PBEsol run on CuBr (P63mc) finished: Debye temperature derived from elastic moduli = 184.2 K; vs observed: CuBr (F-43m): Debye temperature = 207 K (300 K)